Within r2SCAN+SOC, Ag₃Y₃Cd₄Mg₂ (Imm2, no. 44) (remark: doubtful: it includes the strain energy of another functional's geometry) is found to have a mixing enthalpy with respect to F4̄3m Mg₂YAg and F4̄3m Cd₂YAg of 12.31 meV/atom.